Simulation summary

According to GGA-PBEsol, a (110)-oriented GaInIr2 surface in P4/mmm (film thickness 10.5 Å) has a density of states within about 0.2 eV of the Fermi level of 0.562 states/eV per atom.

According to r²SCAN, Ag3GaSn4Sr2 in P-4m2 (remark: doubtful) has a density of states within about 0.4 eV of the Fermi level of 0.263 states/eV per atom.

At the r2SCAN+rVV10 level, a freestanding sheet of I6Pb5S2 in C2/m (2 ML) shows a mean electron mass of 0.39 m_e.

At the MEAM (force field) level, a (010)-oriented CoFe2Mn2 surface in Fmmm (film thickness 7.9 Å) shows a surface energy of 1.99 J/m2.

At the GGA-PBEsol level, YZr5Zn6 in Immm (remark: without LO-TO splitting) shows a top optical phonon of 229 cm-1.

At the mBEEF level, a neutral vacancy on the calcium sublattice (site 1 of 2) in CaGeZn in P-6m2 (36 atoms per supercell) (remark: doubtful: the average over energy may be far from the value at the Fermi level itself, and can even change the other way) shows a density of states within about 0.4 eV of the Fermi level of 0.258 states/eV per atom.

At the HSE level, CaPb4TeSe4 in I4/m shows a volume of 30.0 Å³/atom.

At the TM level, a (001) film of ScZnIn2 (about 7 Å thick ({0001} on the underlying hexagonal axes), with Mg for the outermost In) shows a work function of 3.76 eV.

At the r²SCAN level, a neutral vacancy on the silver sublattice (site 2 of 2) in Ag3Sn in I4/mmm (Ag-rich case, periodic cell with 32 atoms) (remark: doubtful) shows a defect formation energy of 0.27 eV.

According to PET-OMAD-S (machine-learned potential), a boron dopant on a germanium site (site 3 of 10) in Ge5Sn2 in Cm (substitution level 1/30) has a substitution energy of 0.75 eV.

At the HSE12s level, La2Rh3ZnSi4 in P-4m2 shows a density of states within about 0.4 eV of the Fermi level of 0.498 states/eV per atom.

According to HSE, Ca5O6Sr in C2/m has a theoretical band gap of 5.19 eV.

According to HSEsol, Ti4CP2N in P-3m1 has a theoretical band gap of 0.00 eV.

At the GGA-PBEsol level, BaP2Rh2 in I4/mmm shows a density of states within about 0.4 eV of the Fermi level of 0.627 states/eV per atom.

According to r2SCAN+SOC, a germanium dopant on a carbon site (site 3 of 3) in C5Y4 in Pbam (substitution level 1/20) (remark: doubtful: it includes the strain energy of another functional's geometry) has a substitution energy of 1.97 eV.

According to HISS, a (100)-oriented AgPd2Sc2 surface in P4/mbm (film thickness 14.7 Å) has a work function of 3.37 eV.

At the HSE level, a (110)-oriented Ru2WZn surface in Fm-3m (film thickness 8.6 Å) shows a work function of 4.84 eV.

According to GGA-PBEsol, a (010)-oriented double perovskite La2NiO6Pt surface (film thickness 5.7 Å) has a net moment of 0.20 μB/atom.

At the GGA-PBEsol level, an arsenic dopant on a sulfur site in CuFSSr in P4/nmm (substitution level 1/8) shows a substitution energy of 1.66 eV.

At the TASK level, a palladium dopant on a silicon site in alpha-cristobalite silica (substitution level 1/8) shows a net spin moment of the cell of 2 μB and a largest spin moment on one atom of 0.796 μB.

At the rVV10 level, a selenium dopant on a tantalum site in 1T-tantalum disulfide in P-3m1 (substitution level 1/9) shows a density of states within about 0.4 eV of the Fermi level of 0.433 states/eV per atom.

At the r2SCAN+rVV10 level, a sulfur dopant on an oxygen site in NiO6PbSr3 in R-3c (substitution level 1/24) shows a net spin moment of the cell of 8 μB and a largest spin moment on one atom of 1.629 μB.

At the TM level, a (010)-oriented Ca3Ga2Pt4 surface in C2/m (film thickness 8.5 Å) shows a work function of 3.74 eV.

According to GGA-PBEsol, a neutral vacancy on the carbon sublattice in CNO2Sc4 in I4/mmm (40 atoms per supercell) has a density of states within about 0.4 eV of the Fermi level of 0.219 states/eV per atom.

At the GGA-PBEsol level, MnFeCoPd in P4mm shows an elastic constant C12 of 104.4 GPa, an elastic constant C13 of 171.2 GPa, an elastic constant C33 of 232.0 GPa, an elastic constant C44 of 116.0 GPa, a largest spin moment on one atom of 2.678 μB and a Poisson's ratio (Hill average) of 0.322.

At the r2SCAN+rVV10 level, AlCr3Se8Zn2 in R-3m shows a largest spin moment on one atom of 3.030 μB.

According to HSE, a neutral vacancy on the germanium sublattice (next to 5 Ge, 4 Nb and 1 Ti) in Ge6Nb2Ti in C222 (36 atoms per supercell) has a density of states within about 0.4 eV of the Fermi level of 0.303 states/eV per atom.

According to MACE-MPA-0 (machine-learned potential), TaRu3Si2 in P4/mmm has an elastic constant C44 of 71.84 GPa, a Poisson's ratio (Hill average) of 0.340, a longitudinal speed of sound in a polycrystal of 6.040 km/s, a transverse speed of sound in a polycrystal of 2.977 km/s and an elastic Debye temperature of 415.1 K.

According to HSE, a neutral gold self-interstitial in AuNaPbSe2 in P-1 (30 atoms per supercell) has a theoretical widest gap near the Fermi level of 1.234 eV and a theoretical gap between filled and empty levels of 0.000 eV.

According to r²SCAN, AgAlRuTi in I-4m2 has an energy of formation of -0.29 eV/atom.

At the PET-OMat-S (machine-learned potential) level, a neutral vacancy on the zinc sublattice (site 2 of 2) in BaSrZn2 in R3m (28-atom cell, chemical potentials of the pure elements) shows a defect formation energy of 0.72 eV.

At the BEEF-vdW level, Fe4Pd3Pt in Cmmm shows a density of states within about 0.4 eV of the Fermi level of 0.723 states/eV per atom, a spin polarisation near the Fermi level of -56.77 % and a largest spin moment on one atom of 2.896 μB.